{"compound": "ZrHfScN3", "space_group": "Imm2", "method": "DFT (PBEsol)", "resistivity of a square wire of width 8 nm at 300 K [micro-ohm cm]": 17.7}